Compound, Space group, Functional, Remark, Formation energy per atom [eV per atom]
MgMn₃Te₄, P4̄3m, PET-OMat-S (machine-learned potential), not the ground state, -0.3